First-principles data

Calculations on CsTlCl4 (P21/c) with r2SCAN+rVV10 yield an average Bader charge of Cs of 0.89 e, an average Bader charge of Tl of 1.32 e and an average Bader charge of Cl of -0.55 e.
Calculations on Ba₃LaRuIrO₉ (P6₃mc, no. 186) with DFT (r2SCAN) yield an average volume per atom of 15 Å3/atom.
Calculations on Fr3BeCl5 (I4/mcm) with r2SCAN+rVV10 yield an E_form of -2.2 eV per atom.
With r2SCAN+rVV10, we obtain for PTeS₃ (P2₁/c, no. 14) a m_h* (DOS) of 4.7 m0, an effective valence band density of states (300 K) of 2.5e+20 cm^-3 and a ΔE(VB1–VB2) of 0.00 eV.
Calculations on BiScS₂ (P2/c, no. 13) with r2SCAN+rVV10 yield a density of states at the Fermi energy including spin-orbit interaction of 0.15 per eV per atom.
Calculations on YZn₅ (P6/mmm, no. 191) with DFT (r2SCAN) yield a Re(ε) at 633 nm of 4.9 and an imaginary part of the relative permittivity at 633 nm of 24.
With DFT (r2SCAN), we obtain for platinum digermanide (P2₁/c, no. 14) a reflectance dip wavelength of 540 nm and a reflectivity at the dip wavelength of 45 %.
Calculations on AgTiS₂ (R-3m, no. 166) with DFT (r2SCAN) yield a R at λ = 450 nm of 23 %, a R at λ = 550 nm of 26 %, a R at λ = 633 nm of 33 % and a R at λ = 650 nm of 34 %.